Simulation summary

DFT-r2SCAN predicts that a thin (110)-oriented layer of Hf$_{2}$Pt$_{2}$GaBi (roughly 9 angstroms thick) has a work function Φ of 4.11 eV.

DFT-HSE06 predicts that a (110) film of LuCd (about 13 Å thick) has a work function Φ of 3.92 eV.

DFT-r2SCAN predicts that the (10-11) surface of VCo6Ge6 in P6/mmm (11.2 Å film) (remark: doubtful) has a work function Φ of 4.86 eV.

r2SCAN+SOC gives the (101) face of Hf$_{4}$ZnGa in P4/mcc (8.1 Å thick) a work function Φ of 3.74 eV.

DFT-PBEsol gives the (0001) face of Nb$_{2}$Co$_{3}$Zn$_{2}$ in R$\bar{3}$m (12.6 Å thick) a work function Φ of 4.56 eV.

BEEF-vdW predicts that the (101) face of Hf$_{4}$CuZn in P4/mcc (3.9 Å thick) has a work function Φ of 3.98 eV.

rev-vdW-DF2 gives the (100) face of NbPtPd$_{4}$ in Cmmm (5.9 Å thick) a work function Φ of 4.92 eV.

PBEsol+SOC predicts that the (100) face of NpOs$_{2}$Si$_{2}$ in I4/mmm (4.1 Å thick) has a work function Φ of 4.49 eV.

BEEF-vdW predicts that the (100) surface of ScPd2In7 in I4/mmm (4.5 Å film) has a work function Φ of 4.36 eV.

HSEsol gives the (10$\bar{1}$0) face of Zr$_{3}$CoAl$_{3}$Sn$_{2}$ in P$\bar{6}$2m (18.1 Å thick) a work function Φ of 3.79 eV.

r2SCAN+SOC predicts that the (110) face of Y$_{2}$PdGa in P4/mmm (12.4 Å thick) has a work function Φ of 3.45 eV.

DFT-HSE06 predicts that the (110) face of CoNiCu$_{3}$Al$_{5}$ in P4mm (4.1 Å thick) (remark: doubtful) has a work function Φ of 4.67 eV.